Calculated properties

crystal; case; method; remark; estimated residual outward kinetic energy of N after escape, for a recoil energy of 11.13 eV [eV]; estimated residual outward kinetic energy of N after escape, for a recoil energy of 13.27 eV [eV]
bare θ-TaN(0001), ending in Ta; recoil ejection of N from the surface, kick along the outward normal to the N atom, which has 6 N-Ta bonds to the surface and lies 1.47 Å below the highest atom, 0.89 nm² cell at 0 K; r2SCAN molecular dynamics; "not checked against measurements; r2SCAN probably overstates the slab's magnetism"; 0.52; 2.88